First-principles data

chromium palladium phosphide CrPdP (Pnma) by PBE → D_calc 7.45 g/cm³, energy relative to the most stable decomposition products 113 meV per atom, E_coh per atom 4.14 eV atom⁻¹, DOS(EF) 0.18 per eV per atom
LuGe (Pnma) by r2SCAN → D_calc 9.82 g/cm³, energy relative to the most stable decomposition products -23 meV per atom, E_coh per atom 4.98 eV atom⁻¹, DOS(EF) 0.36 per eV per atom
molybdenum technetium oxide Mo₂TcO₈ (C2/m) by r2SCAN+rVV10 → D_calc 4.77 g/cm³, E_coh per atom 5.72 eV atom⁻¹
lithium manganese ruthenium arsenide LiMnRuAs (Cmme) by r2SCAN → D_calc 7.09 g/cm³, E_coh per atom 3.75 eV atom⁻¹, DOS(EF) 0.30 per eV per atom
U3Pt2Si4 (P-62m) by r2SCAN → D_calc 11.35 g/cm³, energy relative to the most stable decomposition products 8 meV per atom, E_coh per atom 5.95 eV atom⁻¹, DOS(EF) 0.96 per eV per atom
rubidium ruthenium niobium oxide Rb₂RuNbO₆ (R3̄) by r2SCAN → D_calc 4.77 g/cm³, energy relative to the most stable decomposition products 25 meV per atom, E_coh per atom 5.16 eV atom⁻¹
intermetallic BaPtSn₃ (I4mm) by r2SCAN → D_calc 8.42 g/cm³, energy relative to the most stable decomposition products -64 meV per atom, E_coh per atom 4.23 eV atom⁻¹, DOS(EF) 0.34 per eV per atom
AcCrHO₂ (P4₂/mnm) by r2SCAN+rVV10 → D_calc 8.40 g/cm³, energy relative to the most stable decomposition products 137 meV per atom, E_coh per atom 5.35 eV atom⁻¹
K₂SeO₃ (P3̄m1) by PBE → D_calc 2.80 g/cm³, energy relative to the most stable decomposition products 9 meV per atom, E_coh per atom 3.76 eV atom⁻¹; vs lab value: K2SeO3 (phase not stated): density = 2.851 g/cm³
vanadium(III) phosphate (I4̄) by r2SCAN+U → D_calc 2.42 g/cm³
cesium zinc sulfide Cs₂Zn₃S₄ (Ibam) by PBE → D_calc 4.09 g/cm³, energy relative to the most stable decomposition products -28 meV per atom, E_coh per atom 2.87 eV atom⁻¹; vs lab value: density = 4.22 g/cm³ (Cs2Mn3S4 type, directly measured density)
lanthanum cobalt iridium boride LaCoIr₃B₄ (P2) by r2SCAN → D_calc 12.09 g/cm³, energy relative to the most stable decomposition products 43 meV per atom, E_coh per atom 6.66 eV atom⁻¹, DOS(EF) 0.27 per eV per atom
mercury iron palladium selenide Hg₂FePd₃Se₆ (P3̄m1) by r2SCAN → D_calc 8.22 g/cm³, E_coh per atom 3.11 eV atom⁻¹, DOS(EF) 0.255 per eV per atom
intermetallic Mn₃Rh (C222₁) by r2SCAN → D_calc 7.91 g/cm³, energy relative to the most stable decomposition products 95 meV per atom, E_coh per atom 4.02 eV atom⁻¹, DOS(EF) 0.58 per eV per atom
LiW₂BO₈ (P2₁) by r2SCAN → D_calc 6.01 g/cm³, energy relative to the most stable decomposition products 85 meV per atom, E_coh per atom 6.19 eV atom⁻¹
lithium manganese chromium oxide LiMnCr₂O₆ (R3) by r2SCAN → D_calc 4.73 g/cm³, energy relative to the most stable decomposition products 64 meV per atom, E_coh per atom 5.09 eV atom⁻¹
cobalt manganite (Cm) by r2SCAN+U+rVV10 → D_calc 5.16 g/cm³, energy relative to the most stable decomposition products 27 meV per atom
praseodymium nickel germanide Pr₃Ni₄Ge₄ (Immm) by PBE → D_calc 7.48 g/cm³, energy relative to the most stable decomposition products -1 meV per atom, DOS(EF) 0.78 per eV per atom
cobalt beryllium silicide Co₃Be₂Si (Fd3̄m) by r2SCAN → D_calc 6.26 g/cm³, energy relative to the most stable decomposition products 391 meV per atom, E_coh per atom 4.45 eV atom⁻¹, DOS(EF) 0.46 per eV per atom
intermetallic Gd₃RhIr₂Sn₃ (P6̄2m) by r2SCAN → D_calc 11.38 g/cm³, energy relative to the most stable decomposition products -2 meV per atom, E_coh per atom 5.50 eV atom⁻¹, DOS(EF) 0.65 per eV per atom
cubic BaZrO3 (Pm-3m) by PBEsol → D_calc 6.28 g/cm³; vs lab value: density = 6.26 g/cm³ (pycnometry)
sodium tungsten oxide Na₃W₄O₁₃ (I4/mmm) by r2SCAN → D_calc 6.93 g/cm³, energy relative to the most stable decomposition products 41 meV per atom, E_coh per atom 5.90 eV atom⁻¹, DOS(EF) 0.06 per eV per atom
KFe₂SbO₅ (P3) by r2SCAN+U → D_calc 4.23 g/cm³, energy relative to the most stable decomposition products 55 meV per atom
rubidium lithium zirconium fluoride RbLiZrF₆ (Immm) by r2SCAN → D_calc 3.62 g/cm³, energy relative to the most stable decomposition products 45 meV per atom, E_coh per atom 5.12 eV atom⁻¹
intermetallic Zr₆Ru₂Cu (I4/mcm), non-spin-polarized by r2SCAN → D_calc 7.66 g/cm³, E_coh per atom 5.93 eV atom⁻¹, DOS(EF) 1.378 per eV per atom
yttrium cobalt zinc boride YCo₃ZnB (P6/mmm) by r2SCAN → D_calc 7.45 g/cm³, energy relative to the most stable decomposition products 48 meV per atom, E_coh per atom 4.61 eV atom⁻¹, DOS(EF) 0.60 per eV per atom
samarium platinum antimonide Sm₃Pt₇Sb₄ (C2/m) by r2SCAN → D_calc 13.27 g/cm³, energy relative to the most stable decomposition products 28 meV per atom, DOS(EF) 0.44 per eV per atom
barium lanthanum copper telluride BaLaCuTe₃ (Cmcm) by r2SCAN+rVV10 → D_calc 6.05 g/cm³, energy relative to the most stable decomposition products -1 meV per atom, E_coh per atom 4.54 eV atom⁻¹
BaAuTeF (P4/nmm) by r2SCAN+rVV10 → D_calc 8.37 g/cm³, E_coh per atom 4.45 eV atom⁻¹
chromium nickel arsenide CrNiAs (P6̄2m) by PBE → D_calc 7.63 g/cm³, energy relative to the most stable decomposition products 13 meV per atom, E_coh per atom 4.15 eV atom⁻¹, DOS(EF) 0.44 per eV per atom
corundum-type gallium oxide by r2SCAN → D_calc 6.46 g/cm³, energy relative to the most stable decomposition products 18 meV per atom, E_coh per atom 4.91 eV atom⁻¹; vs lab value: density = 6.44 g/cm³ (α, X-ray density); Ga2O3 (β, monoclinic, C2/m): cohesive energy = 4.9031 eV per atom (0 K)
intermetallic Ta₂VCo (Amm2) by r2SCAN → D_calc 13.11 g/cm³, energy relative to the most stable decomposition products 71 meV per atom, E_coh per atom 6.43 eV atom⁻¹, DOS(EF) 0.86 per eV per atom